First-principles data

- Sr3CoRhO6 (C2/c, no. 15), at 300 K: r2SCAN+U 50% thermal conductivity accumulation frequency at 100 nm grain size 70 cm⁻¹, 90% thermal conductivity accumulation frequency at 100 nm grain size 211 cm⁻¹
- Nb2Co2GaSb (I-42d, no. 122), at 600 K: DFT (r2SCAN) 50% thermal conductivity accumulation frequency at 100 nm grain size 107 cm⁻¹, 90% thermal conductivity accumulation frequency at 100 nm grain size 194 cm⁻¹
- Ba2ZnBiP (P2_1/m, no. 11), at 300 K: r2SCAN+rVV10 50% thermal conductivity accumulation frequency at 100 nm grain size 40 cm⁻¹, 90% thermal conductivity accumulation frequency at 100 nm grain size 96 cm⁻¹
- ordered Sr0.5Ca0.5N (C2/m, no. 12), at 300 K: DFT (r2SCAN) 50% thermal conductivity accumulation frequency at 100 nm grain size 82 cm⁻¹, 90% thermal conductivity accumulation frequency at 100 nm grain size 226 cm⁻¹
- ZnCo3F8 (C222), at 300 K: r2SCAN+U 50% thermal conductivity accumulation frequency at 100 nm grain size 64 cm⁻¹, 90% thermal conductivity accumulation frequency at 100 nm grain size 176 cm⁻¹
- AgZnScF6 (P-31c, no. 163), at 300 K: DFT (r2SCAN) 50% thermal conductivity accumulation frequency at 100 nm grain size 49 cm⁻¹, 90% thermal conductivity accumulation frequency at 100 nm grain size 312 cm⁻¹
- Cs2UO2Se2 (C2/m, no. 12), at 600 K: r2SCAN+rVV10 50% thermal conductivity accumulation frequency at 100 nm grain size 37 cm⁻¹, 90% thermal conductivity accumulation frequency at 100 nm grain size 160 cm⁻¹
- La6MgGe2S14 (P3, no. 143), at 600 K: DFT (r2SCAN) 50% thermal conductivity accumulation frequency at 100 nm grain size 41 cm⁻¹, 90% thermal conductivity accumulation frequency at 100 nm grain size 85 cm⁻¹
- CuAlTiS4 (Imma), at 300 K: DFT (r2SCAN) 50% thermal conductivity accumulation frequency at 100 nm grain size 64 cm⁻¹, 90% thermal conductivity accumulation frequency at 100 nm grain size 175 cm⁻¹
- alpha-barium hexafluorozirconate, at 300 K: DFT (r2SCAN) 50% thermal conductivity accumulation frequency at 100 nm grain size 44 cm⁻¹, 90% thermal conductivity accumulation frequency at 100 nm grain size 330 cm⁻¹
- ZrFeIrAl (F-43m, no. 216), at 300 K: DFT (r2SCAN) 50% thermal conductivity accumulation frequency at 100 nm grain size 99 cm⁻¹, 90% thermal conductivity accumulation frequency at 100 nm grain size 250 cm⁻¹
- CaY2Te4 (Imma, no. 74), at 600 K: r2SCAN+rVV10 50% thermal conductivity accumulation frequency at 100 nm grain size 47 cm⁻¹, 90% thermal conductivity accumulation frequency at 100 nm grain size 114 cm⁻¹